Computed values

Task: estimate the DD-RSH-CAM result for Ca_{Al} in ordered Ga0.25Al0.75P [P-43m] (alloy with ordered site occupancies).
Answer: distance from the Ca atom to its nearest neighbour, P (charge +1) 2.70 Å, displacement of the Ca atom from the lattice site (charge +1) 0.32 Å, distance from the Ca atom to its nearest neighbour, P (charge 0) 2.67 Å, displacement of the Ca atom from the lattice site (charge 0) 0.29 Å, distance from the Ca atom to its nearest neighbour, P (charge -1) 2.67 Å and displacement of the Ca atom from the lattice site (charge -1) 0.03 Å